Formula & Space group & Case & Functional & Remark & Result \\
\hline
VTaO₅ & P4/nmm & neutral vacancy on the vanadium sublattice, 28-atom supercell & LDA & - & net spin moment of the cell 5 μB; largest spin moment on one atom 0.955 μB \\
Al7PAs6 & R3m & neutral Al-on-As antisite (site 5 of 6), 42-atom cell & r²SCAN & doubtful: the moment doesn't fit the electron count, so bands are partly filled on this k-mesh & net spin moment of the cell 1.75 μB; largest spin moment on one atom 0.157 μB \\
PuK₂Cl₆ & C2/m & F substituting for Cl (2-fold site), 1 out of 24 & LC-ωPBE & - & net spin moment of the cell 16 μB; largest spin moment on one atom 3.916 μB \\
Sr2ZrSnO6 & C2/m & neutral Sr vacancy, 30-atom cell & r²SCAN & - & net spin moment of the cell 2 μB; largest spin moment on one atom 0.227 μB \\
VPO₄F & P1̄ & neutral P-on-vanadium antisite (site 2 of 2), 28-atom supercell & r²SCAN & - & net spin moment of the cell 4 μB; largest spin moment on one atom 1.202 μB \\
RbCsC₂ & Pnma & neutral vacancy on the C sublattice, 32-atom supercell & r2SCAN+D3(BJ)-ATM & - & net spin moment of the cell 2 μB; largest spin moment on one atom 1.582 μB \\
Ba4SbBr5 & C2/m & Se substituting for Br (3-fold site), 1 in 15 & PBEsol & - & net spin moment of the cell 1 μB; largest spin moment on one atom 0.250 μB \\
ZrSiO4 & I41/amd & Au substituting for Zr, 1 in 6 & SCAN & doubtful & net spin moment of the cell 0.111 μB; largest spin moment on one atom 0.060 μB \\
GaLiSi₂O₆ clinopyroxene & C2/c & Sb substituting for Si, 1 out of 8 & PBEsol+D3(BJ) & - & net spin moment of the cell 1 μB; largest spin moment on one atom 0.313 μB \\
Zn₅MgS₅Se & P3m1 & Bi substituting for Se, 1 out of 4 & HSE06 & doubtful: the k-mesh, or the interpolation on it, may be too coarse & net spin moment of the cell 0.000 μB; largest spin moment on one atom 0.000 μB \\
Cu₂BaO₂ & I4₁/amd & Hf substituting for Cu, 1 out of 12 & PBEsol & doubtful & net spin moment of the cell 0.407 μB; largest spin moment on one atom 0.084 μB \\
Sr3V2O8 & R-3m & Al substituting for V, 12.5% Al & vdW-DF-cx & - & net spin moment of the cell 2 μB \\
Ga5Al3As7Sb & Pm & neutral As vacancy (site 4 of 7), 32-atom cell & Hartree-Fock & doubtful: the run may have ended in a false, metastable or unconverged electronic or spin state & net spin moment of the cell 0.500 μB; largest spin moment on one atom 0.090 μB \\
ZnBeI₄ & I222 & In substituting for Zn, 1 out of 8 & r²SCAN & - & net spin moment of the cell 1 μB; largest spin moment on one atom 0.301 μB \\
Ba₄SeTe₃ & Pmmm & neutral vacancy on the Ba sublattice (site 1 of 3), 32-atom supercell & PBEsol & doubtful & net spin moment of the cell 0.251 μB; largest spin moment on one atom 0.053 μB \\
HgCd₃Mg₂S₆ & Cm & Sb substituting for S (next to 3 Cd and 1 Mg), 1 out of 18 & PBEsol & - & net spin moment of the cell 1 μB; largest spin moment on one atom 0.266 μB \\